Simulation summary

## Co2Al3Ni3 [Pm]
PET-OMat-S (machine-learned potential) results
Hill shear modulus: 61.12 GPa
E_Hill: 162.6 GPa
νH: 0.330
polycrystalline longitudinal elastic wave velocity vl: 6.039 km/s
aggregate shear-wave velocity VS: 3.040 km/s
Debye characteristic temperature from elastic data: 446.2 K

## Sr2Au6Sn [Fm-3m]
MS1 results
density of states N(E) averaged over approximately EF ± 0.2 eV: 0.345 states/eV per atom

## ZrAu3 [Pmmn]
r2SCAN+SOC results
V/N: 18.1 Å³ per atom

## Y6O3N2 [C2/m], keeping the Sc6O3N2 lattice
hybrid DFT (HSE06) results
density of states N(E) averaged over approximately EF ± 0.4 eV: 0.235 states/eV per atom

## Na2NiSnO4 [P2/m], all spins aligned parallel
MS-PBEl results
maximum site-projected spin moment: 1.652 μ_B

## Sr2ScBiO6 [Fm-3m]
SevenNet-0 (machine-learned potential) results
V/N: 14.6 Å³ per atom

## Ru5CoAl4 [P4/mmm]
BEEF-vdW results
remark: doubtful
V/N: 13.5 Å³ per atom

## H8Co3P2O12 [P21/c]
CHGNet 0.3.0 (machine-learned potential) results
V/N: 9.0 Å³ per atom

## C6H12N2S4Sn [C2/c]
TASK results
electron effective mass: 2.75 m0

## La3NiAl3Ge2 [P-62m]
DFT (PBEsol) results
formation energy per atom: -0.69 eV atom⁻¹

## Zr2MnS4 [Fd-3m], spins ferromagnetic
HSEsol results
computed bandgap energy: 0.00 eV

## PtAg2CuIn2 [P3m1]
DFT-LDA results
computed bandgap energy: 0.00 eV